Computed values

orthorhombic Al6KCsO4N4 [#21], (010) face
functional: DFT (r2SCAN)
surface energy σ: 0.20 J m⁻²

tetragonal Hf2CN [#141], (100) face
functional: DFT (r2SCAN)
surface energy σ: 1.79 J m⁻²

rhombohedral Mg3GeTe [#166], (0001) face
functional: r²SCAN+rVV10
surface energy σ: 0.11 J m⁻²

trigonal TaAl4N5 [#156], (11-21) face
functional: DFT (r2SCAN)
remark: may be polar
surface energy σ: 2.23 J m⁻²